## a-CaMgSi2O6, one He atom
transition-state theory on r2SCAN+rVV10 results
remark: not checked against measurements; a learned potential made the glass; uncertain by an order of magnitude or more; a real film may be far more permeable; in some cells what the saddle joins is unconfirmed, or the barrier is only a lower bound for its path
5-cell median of log₁₀ permeability at 25 °C in the dilute limit, with permeability in mol·m/(m²·s·Pa): -28.3
5-cell median of log₁₀ permeability at 200 °C in the dilute limit, with permeability in mol·m/(m²·s·Pa): -22.7
5-cell median of log₁₀ permeability at 400 °C in the dilute limit, with permeability in mol·m/(m²·s·Pa): -19.9
5-cell median of log₁₀ permeability at 900 °C in the dilute limit, with permeability in mol·m/(m²·s·Pa): -17.1

## In-Ga-Zn oxide (amorphous, 2:3:1 metal atomic ratio), O atom (of a hydroxyl; neighbours Zn at 2.08 Å (which has 5 O), In at 2.23 Å (6 O), In at 2.28 Å (7 O); H at 0.973 Å; 0.97 Å from the defect) at interstitial H (charge +1; as a hydroxyl; nearest metals Zn at 2.5 Å, In at 2.7 Å, Zn at 2.7 Å, In at 2.8 Å and Ga at 3.1 Å), spectral broadening 1 eV, measured ZnO peak used as the energy calibration standard
r2SCAN with half a core hole results
remark: such values missed their lab check; a learned potential made the glass; includes a lasting rearrangement of the glass
oxygen K-edge XAS onset (0.25 Mb cross-section threshold): 533.13 eV
O K-edge XAS centroid (528–548 eV): 539.87 eV
O K-edge XAS peak position (1st of 2 peaks): 534.1 eV
position of the 2nd of 2 oxygen K-edge absorption peaks: 539.2 eV

## W-site Ta at the symmetric tilt grain boundary with (114) boundary plane and [1-10] tilt axis in C11b WSi2, most compressed W substitutional site, solute coverage 1/0.82 nm⁻²
r²SCAN results
remark: not checked against measurements
ΔE_seg from a substitutional site in bulk WSi2 (negative = attractive): -0.01 eV

## the first intermediate in the aqueous cleavage of the Si-Si bond of SiHF2-SiH3 (a cluster model of silicon) by NH2O⁻, 3 further explicit waters, etchant at 1 mol/L, associative path; at this point: adduct
B3LYP-D4/C-PCM results
Si-Si bond distance (bond to the leaving group): 2.361 Å
new Si–O bond length: 1.816 Å
angle θ between the newly formed bond and the bond to the leaving group (LG): 89 °

## TiO2(101) (anatase, clean surface), Si atom (bonded to 2 H and 2 Cl) of intact adsorbed SiH2Cl2, surface concentration Γ = 0.86 nm⁻²
PBEsol ΔSCF on r2SCAN+rVV10 geometries results
remark: its lab check passed, but had no case like this; at best metastable, as a reacted form is lower
Si 2p3/2 core ionization energy (relative to the vacuum level of the surface with no adsorbate, calibrated using one experimental peak): 108.18 eV

## titanium substituting for silicon with added hydrogen close to the interface between Si4O5N2 and Si(001), 3.1 Å from interface 1 on the Si side
r²SCAN results
remark: one site in one model; the passivant doesn't stay bonded at the defect; includes a wider rearrangement of the stack; not checked against measurements
H detachment energy to a free atom (electron chemical potential at the Si valence band top, positive if bound): 2.13 eV

## reaction Co(EtCp)2(g) + 5 CH3CH(CH3)OH(g) → Co(s) + 5 CH3C(CH3)O(g) + 7 C2H4(g)
ωB97M(2) with measured sublimation enthalpies results
remark: the same calculation in ωB97M-V missed its lab check
298 K reaction enthalpy: 6.41 eV

## HfF4 (100) with one HfF4 unit added, ligand transfer F* + SiHCl(CH3)2 → Cl* + SiHF(CH3)2, which hands Cl to the added Hf atom (originally bonded to 6 F), periodic surface cell, 1.52 nm² in area
rev-vdW-DF2//r2SCAN+rVV10 results
remark: not checked against measurements
ΔE_min of the bound states found relative to the separated reactants: -0.92 eV
ΔE from the most strongly bound state found to the isolated products: 0.83 eV